{"formula": "As2 Ba1 Li4", "sg": "R-3m", "xc": "SevenNet-l3i5 (machine-learned potential)", "E_f [eV per atom]": -0.86}
{"formula": "Ga2 Y3 Zn1", "sg": "I4/mmm", "case": "I4/mmm order with 56% unlike pairs", "xc": "LDA", "remark": "doubtful: it includes the strain energy of another functional's geometry", "E_f [eV per atom]": -0.57}
{"formula": "CdSr2PtO5", "sg": "Immm", "xc": "HSE06", "remark": "doubtful: it includes the strain energy of another functional's geometry", "E_f [eV per atom]": -1.52}
{"formula": "S1 Te1 Ti1", "sg": "Aem2", "xc": "r2SCAN+rVV10", "E_f [eV per atom]": -1.21}